Computed values

AlRuCaBaO6 (F-43m) by r2SCAN+D3(BJ) (remark: not the ground state; doubtful: the cell and its end members may not have kept one structure) -> ΔH_mix relative to Ba2RuAlO6 (Fm-3m) and Ca2RuAlO6 (Fm-3m) 24.80 meV atom⁻¹